DFT results

Compound & Space group & Case & Method & Mean free path above which phonons carry half of the heat at 300 K (Boltzmann transport, machine-learned potential) [nm] \\
\hline
CuRhO$_{2}$ (copper rhodium oxide) & R$\bar{3}$m & temperature: 300 & Boltzmann equation in PET-MAD (on a structure that the potential relaxed and DFT didn't) & 61.7 \\
Cs$_{4}$CdP$_{2}$ (cesium cadmium phosphide) & R$\bar{3}$m & temperature: 300 & Boltzmann equation in PET-MAD (on a structure that the potential relaxed and DFT didn't) & 7.3 \\
B2 Hf1 O6 Pb1 & R$\bar{3}$ & temperature: 300 & Boltzmann equation in PET-OMat (on a structure that the potential relaxed and DFT didn't) & 4.4 \\
α-cristobalite GeO$_{2}$ & - & temperature: 300 & Boltzmann equation in PET-MAD (on a structure that the potential relaxed and DFT didn't) & 18.8 \\
B1 Li4 N5 & P4/mmm & temperature: 300 & Boltzmann equation in PET-MAD (on a structure that the potential relaxed and DFT didn't) & 12.1 \\
Bi2 Pt1 Se4 Te1 & P3m1 & temperature: 300 & Boltzmann equation in PET-MAD (on a structure that the potential relaxed and DFT didn't) & 42.8 \\
ScF$_{3}$ (scandium fluoride) & Pm$\bar{3}$m & temperature: 300 & Boltzmann equation in PET-OMat (on a structure that the potential relaxed and DFT didn't) & 2.5 \\
SD-Li$_{2}$PO$_{2}$N & - & temperature: 300 & Boltzmann equation in PET-MAD (on a structure that the potential relaxed and DFT didn't) & 52.9 \\